Task: estimate the HSE06 result for the zirconium copper arsenide Zr2CuAs2 [No. 194] (remark: without LO-TO splitting).
Answer: highest phonon wavenumber at q = 0 (without LO–TO splitting) 289 cm⁻¹

Q: What does r²SCAN give for silver indium selenide (AgInSe2) [No. 156]?
A: The lowest ω_opt(Γ) (< 0 if imaginary) is 26.59 cm⁻¹.